First-principles data

1. Cl-terminated Si(100)-(2×1), one Cl per surface dimer atom, reaction Cl* + AsH3 → AsH2* + HCl, in-plane cell area 1.18 nm², pressure of the gas 10 Pa: transition-state theory on r²SCAN+rVV10 (remark: this method missed its lab check on sticking probabilities) Arrhenius activation energy of the reaction from the adsorbed state (250 °C) 1.09 eV, log10 of the prefactor of the reaction from the adsorbed state in s⁻¹ (250 °C) 10.6, log10 of the rate constant of the reaction from the adsorbed state in s⁻¹ (250 °C) 0.2, log10 of the reverse rate constant in s⁻¹ (250 °C) 8.3, log10 of the reaction probability per collision (250 °C) -13.2
2. non-crystalline HfO2 with 6.7 surface OH groups per square nanometer, reaction [C6H6N]* + MoO2Cl2 → Cl* + [C6H6N]MoO2Cl at a full inhibitor layer of aniline (bound by aniline + OH* → C6H6N* + H2O; 4.2 per nm²), in-plane cell area 1.19 nm², pressure of the gas 10 Pa: transition-state theory on optB88-vdW//r²SCAN+rVV10 (remark: not checked against measurements; an unconfirmed saddle; one patch of a glass that a learned potential made; with estimated vibrations) log10 of the rate constant of the reaction from the adsorbed state in s⁻¹ (400 °C) 5.1